Within r²SCAN, Zr4FeRu3 [No. 123] is found to have a Néel temperature of 427 K, a magnon energy bandwidth of 362 meV and a fastest spin-wave speed of 15 km/s.

SrF [No. 129] was studied in r2SCAN+rVV10, where its ħω_p equals 1.31 eV, its RMS Fermi velocity equals 2.83 ×10⁵ m/s, its ρ_0λ product equals 85.8 ×10⁻¹⁶ Ω m², its smallest principal plasma frequency equals 0.48 eV, its maximum plasma energy ħω_p equals 1.56 eV and its ρλ along the most favorable axis equals 60.8 ×10⁻¹⁶ Ω m².

the junction between GaAs1−xPx (x = 0.0625) and In0.4375Al0.25Ga0.3125P, strained to GaAs (001) was studied in HSE06 with spin–orbit coupling, where its conduction band offset ΔE_c (positive if lower in GaAs0.9375P0.0625) equals 0.299 eV.

NaYRuH6 [No. 216] (evaluated at temperature T = 300 K) was studied in r²SCAN, where its κ_lat equals 14 W/m-K, its monoisotopic lattice thermal conductivity equals 14 W/m-K, its phonon thermal conductivity κ_ph in grains of size 100 nm equals 9.1 W/m-K, its thermal diffusivity α (lattice only) equals 6.5 mm²/s and its C_v-weighted anharmonic phonon linewidth as % of frequency equals 0.94.

Within r2SCAN+U, MgMnP4O12 [No. 15] (evaluated at temperature T = 600 K) is found to have a cutoff frequency for 50% of the phonon heat transport of 79 cm⁻¹ and a cutoff frequency for 90% of the phonon heat transport of 1027 cm⁻¹.

Hole carriers in CaBeB2O5 [No. 14] was studied in HSE06 with spin–orbit coupling (remark: The holes are so heavy that they may hop rather than move in bands, which the calculation assumes), where its maximum power factor divided by relaxation time at 900 K equals 15 ×10¹⁰ W/(m K² s).

Within r2SCAN+rVV10, Rb3SrHg2Cl9 [P-3m1] is found to have a size of the Hg NMR quadrupolar coupling C_Q of 6.56 MHz and a highest pure quadrupole resonance frequency of mercury of 3.28 MHz.

A neutral Sc vacancy defect in Sc2NiPtC [No. 123] (Sc-rich) was studied in r²SCAN, where its formation energy before geometry optimization equals 4.44 eV.

Yb on a ZnTe(110) substrate was studied in r²SCAN, where its interface energy per unit area equals -3.50 J m⁻².

Within HSE, an O vacancy defect in non-crystalline Si-N-O (40 at.% N and 20 at.% O, balance Si) (mean of the individual site values) (remark: this method failed its lab check in oxides; a learned potential made the glass) is found to have an E(+/2+) - E_VBM of 0.75 eV and an E(0/2+) - E_VBM of 0.75 eV.

Hole carriers in BaMg3Sn2 [No. 12] was studied in r2SCAN with spin–orbit coupling (remark: The undoped crystal's own electrons and holes change the coefficient by 10 μV/K or more up to 10²¹ per cm³ at 300 K, up to 10²¹ at 600 K and up to 10²¹ at 900 K, and the second set's often at heavier doping and lower temperature too. Those values hang on the overlap, and on giving electrons and holes the same relaxation time. r2SCAN can close a real gap. HSE06 gives these bands no gap), where its absolute Seebeck coefficient S(T = 600 K) at doping level N = 1e+18 cm⁻³ equals 19 μV/K and its absolute Seebeck coefficient S(T = 600 K) at doping level N = 1e+19 cm⁻³ equals 19 μV/K.

Within r2SCAN with spin–orbit coupling, hole carriers in CdS [No. 186] is found to have a maximum power factor divided by relaxation time at 300 K of 9.1 ×10¹⁰ W/(m K² s), a maximum power factor divided by relaxation time at 600 K of 27 ×10¹⁰ W/(m K² s) and a maximum power factor divided by relaxation time at 900 K of 48 ×10¹⁰ W/(m K² s).

Within r2SCAN+U, CaCoP4O12 [No. 15] (evaluated at temperature T = 300 K) is found to have an a-axis lattice thermal conductivity of a single 100 nm grain of 1.5 W/m-K, a κ_L along b in a single 100 nm grain of 1.9 W/m-K and a c-axis κ_ph within one 100 nm crystallite of 1.6 W/m-K.

YPtZn3 [No. 11] was studied in r²SCAN, where its electric field gradient V_zz at Pt equals -8.77 ×10²¹ V/m² and its EFG asymmetry parameter η at the Pt site equals 0.08.

Fe substituting for Sc in thortveitite-type Sc2Ge2O7 (growth conditions most conducive to defect formation) was studied in r2SCAN with HSE06 band edges (remark: further charges may be stable; The perfect crystal gains by a distortion that a defect or a carrier set off in another calculation, so it is probably unstable at 0 K, and these numbers are for the undistorted form), where its formation energy at the VBM for charge state +1 equals -0.84 eV and its formation energy at the VBM for charge state 0 equals 0.57 eV.

Within HSE, F substituting for Se in Cu2CdSnTeSe3 [No. 8] (Wyckoff site 2a, x = 0.88, y = 0, z = 0.77) (remark: further charges may be stable) is found to have an E(-/+) - E_VBM of 0.52 eV and an E_CBM - E(-/+) of 0.08 eV.

Within r²SCAN, Ti4Mn3Ir [No. 47] is found to have an electric field gradient V_zz at Ir of 15.5 ×10²¹ V/m², an EFG asymmetry parameter η at the Ir site of 0.00, a size of the Ir NMR quadrupolar coupling C_Q of 306 MHz and a highest pure quadrupole resonance frequency of iridium of 153 MHz.

Within an optimally tuned hybrid with spin-orbit coupling, Cs2AgVS4 [No. 70] (cell and ions relaxed in r2SCAN+rVV10) is found to have a calculated smallest direct gap of 3.45 eV.

La6ScZn2 [C2/m] was studied in r²SCAN, where its electric field gradient V_zz at Sc equals 0.90 ×10²¹ V/m², its EFG asymmetry parameter η at the Sc site equals 0.18, its size of the Sc NMR quadrupolar coupling C_Q equals 4.78 MHz, its highest pure quadrupole resonance frequency of scandium equals 1.02 MHz, its electric field gradient V_zz at Zn equals 2.21 ×10²¹ V/m² and its EFG asymmetry parameter η at the Zn site equals 0.40.

Pb-terminated PbTiO3(100) covered by Tl(0001) was studied in r2SCAN+rVV10, where its equilibrium interface separation d_eq equals 3.02 Å.

Within HSE06 with spin–orbit coupling, holes in LiAgV2O4F4 [P2/c] (remark: The holes are so heavy that they may hop rather than move in bands, which the calculation assumes) is found to have a maximum power factor divided by relaxation time at 300 K of 3.8 ×10¹⁰ W/(m K² s), a maximum power factor divided by relaxation time at 600 K of 4.6 ×10¹⁰ W/(m K² s) and a maximum power factor divided by relaxation time at 900 K of 5.4 ×10¹⁰ W/(m K² s).

Within r²SCAN, SrCaAg [No. 107] is found to have a magnetization M of 0.0 Bohr magnetons per atom.

Within r2SCAN with spin–orbit coupling, BaLaAuSe2S [No. 63] is found to have a b-axis Seebeck coefficient α_b (undoped, T = 900 K) of 19 μV/K.

SrNiAuGa2 [P4/nmm] was studied in r²SCAN, where its universal elastic anisotropy (A_U) equals 0.54.